Calculated properties

compound & symmetry & functional & remark & formation energy [eV/atom] & experiment \\
\hline
In$_{2}$GaPAs$_{2}$ & No. 156 & PET-OMat-S (machine-learned potential) & - & -0.26 & - \\
Ca$_{2}$CdSnF$_{8}$ & No. 99 & PET-MAD-S 1.6+D3(BJ) (machine-learned potential) & - & -3.18 & - \\
HfSiO4 & I41/amd & PW91 & - & -3.27 & formation enthalpy = -2050.6 kJ/mol (hafnon (zircon structure), 298 K, drop solution calorimetry) \\
LiScN₂Cl₂ & P2₁/c, no. 14 & LAK & doubtful: it includes the strain energy of another functional's geometry & -1.30 & - \\
CsNiAs$_{2}$Te$_{7}$ & No. 5 & MACE-MPA-0 (machine-learned potential) & doubtful: it relaxed to a cell whose proportions differ from the given one's by over 8% & -0.16 & - \\
CaCoNiSb$_{2}$ & No. 119 & PBEsol & - & -0.41 & - \\
ordered Sr$_{0.5}$Ca$_{0.5}$Cd$_{2}$As$_{2}$ & No. 12 & r²SCAN & - & -0.77 & - \\
MgSeO$_{4}$ & No. 63 & r²SCAN & doubtful: it includes the strain energy of another functional's geometry & -1.56 & MgSeO4 (phase not stated): formation enthalpy = -968.51 kJ/mol (298 K) \\
Zr$_{4}$Cr$_{4}$Si$_{5}$P$_{2}$ & No. 139 & PBE & - & -0.71 & - \\
cubic GeTe & - & PET-OMat-S (machine-learned potential) & doubtful: it includes the strain energy of another functional's geometry & -0.08 & GeTe (R3m): formation enthalpy = -33.4 kJ/mol (298 K) \\
LuCdGe & No. 186 & PBE & - & -0.34 & - \\
HfNb$_{3}$Si$_{4}$ & No. 6 & PET-OMAD-S (machine-learned potential) & - & -0.74 & - \\
Pb$_{3}$Zr$_{2}$SnO$_{9}$ & No. 6 & r²SCAN & - & -2.38 & - \\
In$_{2}$AlSb$_{3}$ & No. 44 & PBEsol & - & -0.09 & - \\
YAlO3 & C2/m & r2SCAN+rVV10 & doubtful: it includes the strain energy of another functional's geometry & -3.50 & YAlO3 (perovskite, Pnma): formation enthalpy = -1813.4 kJ/mol (298 K) \\
Rh$_{4}$Ti$_{3}$Al & No. 229 & PBEsol & - & -0.82 & - \\